We ran LAK on r²SCAN geometries on an O atom (bonded to 3 In and 1 Zn; 2.89 Å from the defect) at an O vacancy (charge +2; the missing O was bonded to 2 In and 2 Zn; nearest metals In at 2.4 Å, Zn at 2.4 Å, In at 2.4 Å, Zn at 2.5 Å and Zn at 3.2 Å) in a-InGaZnO<sub>4</sub> model prepared by cooling at 270 K/ps (remark: such values missed their lab check; a learned potential made the glass) and found that its ¹⁷O QCC (C_Q) is 3.36 MHz.